Task: estimate the DFT-PBEsol result for Al-site In in tetragonal Al4ZnMgO8 (space group I-4m2) (1 in 8) (remark: doubtful).
Answer: substitution energy E_sub 4.6 eV

Q: What does DFT (LDA) give for C-site P (site 2 of 2) in epsilon-Fe2N-type W2C (1 in 9) (remark: doubtful: it includes the strain energy of another functional's geometry)?
A: The substitution energy E_sub is 2.3 eV.

Task: estimate the DFT-PBE result for Ti-site Nb in trigonal AlTi (space group P-3m1) (1 in 18).
Answer: substitution energy E_sub 0.3 eV

Q: What does DFT-PBEsol give for Se-site Sb in trigonal HgCdSSe (space group P3m1) (1 in 9)?
A: The substitution energy E_sub is 2.0 eV.

Q: What does DFT-PBEsol give for Te substituting for P in Al2PAs (space group P-4m2) (1 in 8) (remark: doubtful: it includes the strain energy of another functional's geometry)?
A: The substitution energy E_sub is 1.3 eV.

Task: estimate the PET-OMat-S (machine-learned potential) result for Si-site As in cubic GaV6Si (space group Pm-3) (1 in 4).
Answer: substitution energy E_sub 0.1 eV

Task: estimate the DFT (r2SCAN) result for Th-site Lu in tetragonal BiThSe (space group P4/nmm) (1 in 8) (remark: doubtful).
Answer: substitution energy E_sub 0.1 eV

Task: estimate the DFT-PBE result for As-site S (next to 2 Ga and 2 In) in tetragonal GaIn2As3 (space group I-4m2) (1 in 15) (remark: doubtful: it includes the strain energy of another functional's geometry).
Answer: substitution energy E_sub 0.0 eV

Task: estimate the PET-OMat-S (machine-learned potential) result for Al-site Sn in hexagonal ZnAl (space group P-6m2) (1 in 18).
Answer: substitution energy E_sub 0.8 eV

Task: estimate the DFT-PBEsol result for Sn-site Pd (site 2 of 3) in orthorhombic Sn3HfO8 (space group Pmmm) (1 in 6).
Answer: substitution energy E_sub 4.3 eV

Q: What does r2SCAN+rVV10 give for S substituting for Sb in MgAgSb (space group I-4m2) (under +1.2% of biaxial strain in the (001) plane, 1 in 8) (remark: doubtful: it includes the strain energy of another functional's geometry)?
A: The substitution energy E_sub is 0.1 eV.

Q: What does DFT (r2SCAN) give for Si-site In in trigonal Zn3Si2GeN6 (space group P31m) (1 in 6)?
A: The substitution energy E_sub is 2.5 eV.

Q: What does MACE-MPA-0 (machine-learned potential) give for C-site As in tetragonal MoCSi (space group I4mm) (1 in 9)?
A: The substitution energy E_sub is -0.9 eV.

Q: What does DFT-PBE give for Ta-site Zr in tetragonal TaTiSr2O6 (space group I4/m) (1 in 4) (remark: doubtful: it includes the strain energy of another functional's geometry)?
A: The substitution energy E_sub is -1.5 eV.

Q: What does DFT (r2SCAN) give for Ge-site Ga (site 1 of 2) in monoclinic SnGe2SeTe2 (space group Cm) (1 in 8)?
A: The substitution energy E_sub is -0.2 eV.

Q: What does DFT (LDA) give for O-site Cl in cassiterite (SnO2) (1 in 32) (remark: doubtful: it includes the strain energy of another functional's geometry)?
A: The substitution energy E_sub is 2.9 eV.